DFT results

MACE-MPA-0 (machine-learned potential) gives Al₄BAs₄Sb (R3m) a bulk modulus of 78 GPa.